According to DFT (PBEsol), F1 Na2 Te2 Y1 (space group Cmmm) has a heat of formation of -1.65 eV atom⁻¹.
According to r2SCAN meta-GGA, Mg2 Pb1 S1 Se2 (space group P-3m1) has a heat of formation of -1.20 eV atom⁻¹.
At the DFT (PBE) level, Co8 Mo2 Ni1 Ta1 (space group Pmm2) shows a heat of formation of -0.10 eV atom⁻¹.
At the DFT (PBEsol) level, orthorhombic RuB2 (remark: doubtful: it includes the strain energy of another functional's geometry) shows a heat of formation of -0.32 eV atom⁻¹.
According to MACE-MPA-0 (machine-learned potential), Mg1 O4 Sn2 Zn1 (space group I4mm) (remark: doubtful: it includes the strain energy of another functional's geometry) has a heat of formation of -1.56 eV atom⁻¹.
According to r2SCAN+rVV10, Al4 Co1 Ni1 Pt2 (space group Pm) (remark: doubtful: it includes the strain energy of another functional's geometry) has a heat of formation of -0.78 eV atom⁻¹.
At the DFT (PBEsol) level, Ag1 In1 Pd1 Re1 (space group F-43m) shows a heat of formation of 0.52 eV atom⁻¹.
According to DFT (PBE), As1 Ga2 P2 Sb1 (space group Imm2) has a heat of formation of -0.08 eV atom⁻¹.
According to PET-OMAD-S (machine-learned potential), Ge1 Sn3 (space group P2/m) has a heat of formation of 0.04 eV atom⁻¹.
According to PET-MAD-S 1.6+D3(BJ) (machine-learned potential), Na3 P1 S4 (space group I-42m) has a heat of formation of -1.06 eV atom⁻¹.
According to DFT (PBE), Cd1 La1 Mo1 O6 Tl1 (space group F-43m) has a heat of formation of -1.82 eV atom⁻¹.
At the DFT (PBE) level, Co9 Er1 Ge2 (space group I4_1/amd) shows a heat of formation of -0.16 eV atom⁻¹.
At the DFT (PBEsol) level, Hf1 La2 O6 Zn1 (space group Fm-3m) shows a heat of formation of -2.96 eV atom⁻¹.
According to SevenNet-0 (machine-learned potential), Al1 Ga2 In1 O6 (space group R3) has a heat of formation of -2.05 eV atom⁻¹.
According to DFT (PBE), K1 O6 Sc1 Sn2 (space group Amm2) has a heat of formation of -1.93 eV atom⁻¹.
At the DFT (PBE) level, Al2 Ga1 In1 N4 (space group Pm) (remark: doubtful: it includes the strain energy of another functional's geometry) shows a heat of formation of -0.84 eV atom⁻¹.